First-principles data

Crystal	Space group	System	Method	Remark	Highest-frequency Γ mode without LO–TO splitting [cm^-1]
LuSeF	#194	-	PBEsol	without LO-TO splitting	351
GaAl3As2Bi2	#156	on the lattice of GaAl3As2Sb2	PBEsol	without LO-TO splitting	363
InZrHf	#129	-	MACE-MPA-0 (machine-learned potential)	without LO-TO splitting	158
AlGa2ZnCa	#119	+3% biaxial strain in the (001) plane	PBEsol	without LO-TO splitting	264
PdPtSe4	#12	-0.75% biaxial strain in the (100) plane	rVV10	without LO-TO splitting	214
CaKP	#129	-	PET-MAD-S 1.6 (machine-learned potential)	without LO-TO splitting	271
CdPb3Te4	#123	-	GFN1-xTB (tight binding)	without LO-TO splitting	152
MoYGe	#129	on the lattice of YTaGe	r2SCAN	doubtful; without LO-TO splitting	238
GaRuLa2Sb	#123	-	PBEsol	without LO-TO splitting	339
Ge2SeTe	#160	-	rVV10	without LO-TO splitting	199
MgAu2GeO4	I-4	on the lattice of MgAg2GeO4	MACE-MPA-0 (machine-learned potential)	without LO-TO splitting	695
MgTe	#166	+1% biaxial strain in the (0001) plane	HSE06+D3(BJ)	without LO-TO splitting	265
Fr2Tl2I3Br	Pm	-1% uniaxial strain along [001]	HSE06	without LO-TO splitting	69
Li2KAs	#160	-	PBEsol	without LO-TO splitting	442
Hf2Zr2P	P-3m1	-	r2SCAN	without LO-TO splitting	377
CuSr2O2Cl	#166	-	r2SCAN	without LO-TO splitting	648
MnSTe	#216	on the lattice of ReSTe	PBEsol	without LO-TO splitting	462
TaB	#63	+1.6% biaxial strain in the (001) plane, other dimensions held	HSE06	without LO-TO splitting	604
orthorhombic ZnSiN2	-	-	r2SCAN	without LO-TO splitting	946
MgHg2Cl6	C2/m	-	HSE06+D3(BJ)	without LO-TO splitting	296
tetragonal CHN	-	-	r2SCAN+D3(BJ)	without LO-TO splitting	3204
GaInSc2O6	#164	-2% uniaxial strain along [0001]	HSE06	without LO-TO splitting	681
Mo2V3	#166	at 12 GPa	HSE06	without LO-TO splitting	307
TiMnF6	#225	+1% uniaxial strain along [111]	HSE06	without LO-TO splitting	661
cristobalite-type BAsO4	-	-1.2% biaxial strain in the (110) plane	PET-MAD-S 1.6 (machine-learned potential)	without LO-TO splitting	967
spinel Ni2GeO4	-	+1% biaxial strain in the (001) plane	PBEsol0	without LO-TO splitting	779
InHI	#71	-	r2SCAN	doubtful: it relaxed to a cell whose proportions differ from the given one's by over 8%; without LO-TO splitting	4370
Nb3Ge5As	C2	-	PBEsol	without LO-TO splitting	266
RbNaSe	#129	-	vdW-DF-cx	without LO-TO splitting	194
VZr2B4	#71	+2.4% biaxial strain in the (001) plane, other dimensions held	PET-OMAD-S (machine-learned potential)	without LO-TO splitting	877
LaBS3	#12	-	PET-OMAD-S (machine-learned potential)	without LO-TO splitting	677
SnPtS2Se2	P-6m2	-	rVV10	without LO-TO splitting	277